DFT results

Calculations on a (001)-oriented lithium monoarsenide surface (P21/c) (9.4 Å thick film) with PET-MAD-S 1.6 (machine-learned potential) yield a surface energy of 0.28 J/m².